First-principles data

Within r²SCAN, cleavage on the (100) plane of intermetallic RuTi [Pm-3m] (remark: this method missed its lab check; r2SCAN probably overstates the clean faces' magnetism; leaves out plastic flow and lattice trapping) is found to have a Griffith K_Ic for the least tough crack-front direction of 1.43 MPa m^0.5 and a Griffith fracture toughness K_Ic (max. over crack front orientations) of 1.45 MPa m^0.5. Cleavage on the (10-11) plane of molybdenum silicide (MoSi2) [P6_222] (crystal structure: C40) was studied in r²SCAN (remark: this method missed its lab check; r2SCAN probably overstates the clean faces' magnetism; treated as a metal, though r2SCAN gives it a small gap; leaves out plastic flow and lattice trapping), where its Griffith K_Ic for the least tough crack-front direction equals 1.32 MPa m^0.5 and its Griffith fracture toughness K_Ic (max. over crack front orientations) equals 1.35 MPa m^0.5. Cleavage on the (0001) plane of molybdenum telluride (MoTe2) [P6_3/mmc] (2H phase) was studied in r2SCAN+rVV10 (remark: this method missed its lab check; leaves out plastic flow and lattice trapping), where its Griffith K_Ic for the least tough crack-front direction equals 0.131 MPa m^0.5 and its Griffith fracture toughness K_Ic (max. over crack front orientations) equals 0.132 MPa m^0.5. Within r²SCAN, cleavage on the (10-10) plane of Si [P63/mmc] (hexagonal-diamond structure) (remark: this method missed its lab check; leaves out plastic flow and lattice trapping) is found to have a Griffith K_Ic for the least tough crack-front direction of 0.68 MPa m^0.5 and a Griffith fracture toughness K_Ic (max. over crack front orientations) of 0.70 MPa m^0.5. Cleavage on the (100) plane of BN [F-43m] was studied in r²SCAN (remark: this method missed its lab check; may depend on the slab's thickness; leaves out plastic flow and lattice trapping), where its Griffith K_Ic for the least tough crack-front direction equals 2.89 MPa m^0.5 and its Griffith fracture toughness K_Ic (max. over crack front orientations) equals 2.91 MPa m^0.5. Cleavage on the (100) plane of tantalum phosphide (TaP) [I4_1md] (NbAs-type) was studied in r²SCAN (remark: this method missed its lab check; r2SCAN probably overstates the clean faces' magnetism; the clean faces are a reconstruction, which may need heat to form; leaves out plastic flow and lattice trapping), where its Griffith K_Ic for the least tough crack-front direction equals 1.27 MPa m^0.5 and its Griffith fracture toughness K_Ic (max. over crack front orientations) equals 1.38 MPa m^0.5.